Compound  Case  Method  Remark  Result
the gas-phase dissociation SiBr(NMe2)⁺ → Si(NMe2)⁺ + Br  -  ωB97M-V//ωB97X-D3(BJ)  not checked against measurements  D(0 K) 1.54 eV
H2O(ad) + O(ad) → 2 OH(ad) on (0001)-oriented Co  -  r²SCAN+rVV10//rev-vdW-DF2  the same calculation in rev-vdW-DF2 missed its lab check; a lower minimum lies just before the saddle  activation barrier from reactants adsorbed at infinite separation 0.11 eV
wurtzite-type AlN with yttrium substituted on 16.7% of the cation sites  (0001) film, -2% epitaxial strain, one Al40Y8N48 SQS supercell  DFT (r2SCAN)  not checked against measurements  clamped static relative permittivity perpendicular to the c axis 8.99; static k value along c at fixed strain 10.84
Σ43 (761)[-111] symmetric tilt grain boundary in fcc Al  -  DFT (r2SCAN)  -  nearest-neighbor Al-Al distance (shortest) 2.58 Å